Compound & Case & Functional & Remark & Energy to release F to an interstitial site 5.1 Å into amorphous InGaZnO4, Fermi level at the CBM of amorphous InGaZnO4 [eV] \\
\hline
N on O's site with added F near the interface of amorphous SiO2 on amorphous InGaZnO4 & 6.5 Å into the amorphous InGaZnO4 from interface 1 & HSE06 & one site in one model; its depth differs with its charge; not checked against measurements & 0.41 \\